Calculated properties

According to DFT-r2SCAN, CuCrZrS4 (space group Cm) has a pressure derivative of the band gap of -40.1 meV/GPa, a calculated volumetric deformation potential of the energy gap of 2.57 eV, a calculated derivative of the smallest direct gap with respect to ln V of 2.30 eV, a d ln M/d ln V of 0.27 and an incompressibility K of 64.0 GPa.
At the r²SCAN+rVV10 level, Cs3NaPt2(CN)8·3H2O (space group C2/c) shows a pressure derivative of the band gap of -327 meV/GPa, a calculated volumetric deformation potential of the energy gap of 6.20 eV, a calculated derivative of the smallest direct gap with respect to ln V of 6.20 eV and an incompressibility K of 18.9 GPa.
According to DFT-r2SCAN, IrAsSe (space group P2_13) has a pressure derivative of the band gap of -11.9 meV/GPa, a calculated volumetric deformation potential of the energy gap of 1.99 eV, a calculated derivative of the smallest direct gap with respect to ln V of -2.34 eV and an incompressibility K of 168 GPa.
At the r²SCAN+U level, calcite-type vanadium borate shows a pressure derivative of the band gap of -6.7 meV/GPa, a calculated volumetric deformation potential of the energy gap of 1.32 eV, a calculated derivative of the smallest direct gap with respect to ln V of 1.23 eV, a d ln M/d ln V of 0.15 and an incompressibility K of 198 GPa.
At the DFT-r2SCAN level, Ir4Ge5 (space group P-4c2) shows a pressure derivative of the band gap of 2.5 meV/GPa, a calculated volumetric deformation potential of the energy gap of -0.48 eV, a calculated derivative of the smallest direct gap with respect to ln V of -0.12 eV and an incompressibility K of 192 GPa.
At the r²SCAN+rVV10 level, C36H42Cr (space group C2) shows a pressure derivative of the band gap of 17.6 meV/GPa, a calculated volumetric deformation potential of the energy gap of -0.18 eV, a calculated derivative of the smallest direct gap with respect to ln V of -0.30 eV and an incompressibility K of 10.1 GPa.
At the r²SCAN+rVV10 level, SiP2S6 (space group R3) shows a pressure derivative of the band gap of 44.2 meV/GPa, a calculated volumetric deformation potential of the energy gap of -1.10 eV, a calculated derivative of the smallest direct gap with respect to ln V of 0.40 eV and an incompressibility K of 24.9 GPa.
According to r²SCAN+U, Mn3O4F2 (space group P21/c) has a pressure derivative of the band gap of 1.0 meV/GPa, a calculated volumetric deformation potential of the energy gap of -0.15 eV, a calculated derivative of the smallest direct gap with respect to ln V of -0.91 eV, a d ln M/d ln V of 0.28 and an incompressibility K of 147 GPa.
According to r²SCAN+U, Ba3Ta2VO9 (space group P-3m1) has a pressure derivative of the band gap of -39.0 meV/GPa, a calculated volumetric deformation potential of the energy gap of 5.82 eV, a calculated derivative of the smallest direct gap with respect to ln V of 5.15 eV, a d ln M/d ln V of 0.33 and an incompressibility K of 149 GPa.
At the r²SCAN+rVV10 level, Pb2Cu3O2(NO3)2(SeO3)2 (space group Cmc2_1) shows a pressure derivative of the band gap of -3.4 meV/GPa, a calculated volumetric deformation potential of the energy gap of 0.15 eV, a calculated derivative of the smallest direct gap with respect to ln V of -0.09 eV, a d ln M/d ln V of 0.02 and an incompressibility K of 44.7 GPa.
At the r²SCAN+rVV10 level, SrY2Se4 (space group Cmcm) shows a pressure derivative of the band gap of -54.2 meV/GPa, a calculated volumetric deformation potential of the energy gap of 3.19 eV and an incompressibility K of 58.8 GPa.
At the DFT-r2SCAN level, La2MnZnAs2O2 (space group P-4m2) shows a pressure derivative of the band gap of -5.9 meV/GPa, a calculated volumetric deformation potential of the energy gap of 0.43 eV, a calculated derivative of the smallest direct gap with respect to ln V of 2.20 eV, a d ln M/d ln V of 0.28 and an incompressibility K of 73.5 GPa.